r2SCAN meta-GGA run on a-InGaZnO₄ at a low density of 4.75 g/cm³, O atom (bonded to 2 In, 1 Ga and 1 Zn; 3.80 Å from the defect) at interstitial H (charge +1; as a hydroxyl; nearest metals Zn at 2.5 Å, In at 2.6 Å, Ga at 2.6 Å, Zn at 2.6 Å and Zn at 2.8 Å) (remark: not checked against measurements; a learned potential made the glass; includes a lasting rearrangement of the glass; without the cell's charged background, about 0.2 eV higher per unit of positive charge; with the core hole its sign may differ) finished: ΔE_B(O 1s, initial state) with respect to the pristine-film O average = 0.19 eV, initial-state O 1s core-level binding energy shift relative to the same atom in the defect-free structure = -0.22 eV